manganese diffusion along the CSL heterointerface of Rh(111) and Al-terminated α-phase Al2O3(0001), matched at 3:1 surface cells, rotated by 30°, Al2O3 strained by -2.2% and -2.2% / DFT-PBEsol (remark: the same calculation in r2SCAN missed its lab check; an idealized interface; the cell's two interfaces act on each other across the thin layer) / migration barrier of the pair of substitutional Mn and a vacancy on Rh sites (along [-101]): 1.61 eV / migration barrier of the pair of substitutional Mn and a vacancy on Rh sites (along [1-21]): 1.61 eV / migration barrier of the Mn interstitial or interstitialcy (along [-101]): 1.52 eV / migration barrier of the Mn interstitial or interstitialcy (along [1-21]): 1.52 eV